Within AM05, a neutral Pd vacancy (next to 3 Si) in Sr3Pd3Si (P-1) (28-atom cell) is found to have a mean density of states in a window of roughly ±0.4 eV centred on EF of 0.500 states/eV per atom. Within PET-OMat-S (machine-learned potential), tetragonal Ti₃Ni₂ (P4/mmm) is found to have an E_f of -0.30 eV per atom. P substituting for S (site 4 of 4) in TaWV2S8 (P-6m2) (1 in 24) was studied in rVV10, where its lattice parameter a equals 3.264 angstrom, its c-axis length equals 24.27 angstrom, its avg. dopant–NN distance (3 neighbors) equals 2.451 angstrom and its relative variation of the volume per atom equals -0.139 %. The (110) surface of MgHgTe2 (I-42d) (11.4 Å film) was studied in r2SCAN+D3(BJ), where its theoretical minimum vertical band gap equals 1.760 eV. Within LDA, orthorhombic HCdOF (Pmn2₁) is found to have an average volume per atom of 11.1 Å³/atom. Within r2SCAN, a Ti_{Ta} center in tetragonal TaMn₄Al₃ (P4/mmm) (substituted fraction x = 1/4) (remark: doubtful) is found to have a lattice parameter a of 3.055 angstrom, a c-axis length of 11.54 angstrom, an avg. dopant–NN distance (14 neighbors) of 2.767 angstrom and a relative variation of the volume per atom of -0.187 %. O substituting for P (site 3 of 5) in TaNb7P8 (Cmm2) (12.5% O) was studied in r2SCAN, where its lattice parameter a equals 6.564 angstrom, its lattice parameter b equals 6.641 angstrom, its c-axis length equals 11.31 angstrom, its avg. dopant–NN distance (6 neighbors) equals 2.466 angstrom and its relative variation of the volume per atom equals -3.278 %. A Gd_{Sc} center in NaCl-type ScS (substituted fraction x = 1/16) was studied in r2SCAN, where its mean density of states in a window of roughly ±0.4 eV centred on EF equals 0.521 states/eV per atom, its spin polarisation of the electronic states near the Fermi level equals -1.84 %, its total magnetization of the cell equals 6.72 μB and its max. atomic spin moment ms equals 6.771 μB. Within optPBE-vdW, a Nb_{Ta} center in C15 TaV₂ (Fd3̄m) (substituted fraction x = 1/8) is found to have a mean density of states in a window of roughly ±0.4 eV centred on EF of 1.378 states/eV per atom. A Mo_{Nb} center in tetragonal Li₂TaNbO₆ (P4mm) (substituted fraction x = 1/4) was studied in GW (G0W0 from r2SCAN), where its theoretical width of the largest electronic gap close to EF equals 1.687 eV and its theoretical ε(lowest unoccupied) − ε(highest occupied) equals 1.529 eV. Within N12, a Hg_{Ga} center in tetragonal Sc₅Pt₄Ga (P4/mmm) (substituted fraction x = 1/4) is found to have a mean density of states in a window of roughly ±0.4 eV centred on EF of 0.675 states/eV per atom. Within LDA, a neutral V_{Te} center in monoclinic ordered ZrS₁.₅Te₀.₅ (C2/m) (pure-element reservoirs, 36-atom supercell) (remark: doubtful: it includes the strain energy of another functional's geometry) is found to have an energy of formation of 2.20 eV. Within PBEsol+SOC, the (001) surface of TlAt (Fm-3m) (3.5 Å film) is found to have a CBM depth below vacuum of 3.38 eV. Within PBEsol, the (010) surface of MoCr (Cmmm) (6.4 Å film) (remark: doubtful) is found to have an average nearest-neighbor distance of 2.517 angstrom, a film thickness (nucleus to nucleus) of 4.329 angstrom and a smallest interatomic separation of 2.457 angstrom. Within r2SCAN, a neutral O vacancy in HfPt2O6 (P-31m) (27-atom cell) is found to have an average outward breathing displacement of the defect's nearest neighbours of -0.009 angstrom and a greatest distance moved by any host atom of 0.178 angstrom. SrCuZnGe2 (P4/nmm) was studied in r2SCAN+SOC, where its average volume per atom equals 19.4 Å³/atom. monoclinic Ti₄S₆TeSe (Cm) was studied in HSE06+D3(BJ), where its theoretical band gap Eg equals 0.00 eV. Within PBEsol, a Cu_{Fe} center (next to 6 Fe, 5 Mn and 3 Ni) in rhombohedral Mn₃Fe₃Ni (R3m) (substituted fraction x = 1/12) (remark: doubtful) is found to have a mean density of states in a window of roughly ±0.4 eV centred on EF of 1.179 states/eV per atom, a spin polarisation of the electronic states near the Fermi level of 11.16 %, a total magnetization of the cell of 30.57 μB and a max. atomic spin moment ms of 2.326 μB. A sheet of VPtSe3Te (Pm) (1 layer) was studied in r2SCAN+D3(BJ) (remark: doubtful), where its work function Φ equals 5.27 eV. Within SG4, HfFeNiSi2 (I-4m2) is found to have a mean density of states in a window of roughly ±0.4 eV centred on EF of 0.604 states/eV per atom. Within PET-MAD-S 1.6+D3(BJ) (machine-learned potential), a (010)-oriented monoclinic AgHg₂InS₄ surface (Cm) (8.2 Å thick film) is found to have a surface energy σ of 0.39 J m-2. Within vdW-DF3-opt1, a (112̄0)-oriented trigonal La₃N₂S surface (P3̄m1) (9.5 Å thick film) is found to have a mean density of states in a window of roughly ±0.2 eV centred on EF of 0.379 states/eV per atom. monoclinic Mg₂Nb₁₆C₉ (C2/m) (near configuration) was studied in PBEsol, where its mean density of states in a window of roughly ±0.4 eV centred on EF equals 0.528 states/eV per atom. triclinic SnPb₂Si₃C₄Ge₂ (P1) was studied in r2SCAN, where its theoretical band gap Eg equals 0.00 eV.